Simulation summary

Calculations on ordered Cu₂NiSi₀.₅Ge₀.₅O₅ (Cm) (+1.5% strain applied along the [001] axis) with PBEsol yield a spin polarization near EF of -8.31 % and a maximum local spin moment of 1.533 μ_B.